Simulation summary

the reaction Ru(cyclo[C(CHCH3)CHCHCHCHCH])(CH2CHCHCH2)* → Ru(CH2CHCHCH2)* + cyclo[C(CHCH3)CHCHCHCHCH]* on Ru(0001) | optB88-vdW//rev-vdW-DF2 (remark: this method puts whole depositions too far uphill) | reaction energy at infinite separation of the adsorbed species -0.39 eV
fluorinated bixbyite Y2O3(111), with 3.1 F per nm², reaction Y* + 3 F* + 3 CH4(g) → Y vacancy + Y(CH3)3(g) + 3 HF(g) at a top Y atom (originally bonded to 3 O and 3 F), 1.94 nm² cell | RPBE//r2SCAN+rVV10 (remark: r2SCAN+rVV10 missed its lab check on which materials etch) | overall reaction energy per removed atom 14.16 eV
hydroxylated (101) surface of α-cristobalite SiO2 with 4.9 single silanol groups nm⁻², etch step (*NH)2(*O)SiF + CH3F(g) → (*NH)(*O)SiF2 + *NH(CH3) (CH3F breaking the Si-N back bond; NH in place of two of the site's O neighbours), 1.63 nm² cell | transition-state theory on rev-vdW-DF2//r2SCAN+rVV10 (remark: r2SCAN+rVV10 missed its lab check on barriers; a lower path may exist) | log10 of the reaction rate per free site (s⁻¹) from the gas at 1 Torr and 25 °C -40.7 | log10 of the reaction rate per free site (s⁻¹) from the gas at 1 Torr and 250 °C -22.6 | log10 of the reaction rate per free site (s⁻¹) from the gas at 1 Torr and 600 °C -12.8 | log10 of the first-order rate constant in s⁻¹ for reaction of the adsorbed reactant at 25 °C -37.5 | log10 of the first-order rate constant in s⁻¹ for reaction of the adsorbed reactant at 250 °C -16.7 | log10 of the first-order rate constant in s⁻¹ for reaction of the adsorbed reactant at 600 °C -5.6
P42/nmc ZrO2 with 6.25 cation% Si layered plane by plane into adjacent cation planes normal to the polar phase's b-axis, stress-free, Zr30Si2O64 cell | DFT-LDA (remark: the same calculation in r2SCAN+rVV10 missed its lab check) | energy above the polar orthorhombic phase (Pca2_1) -101.1 meV per formula unit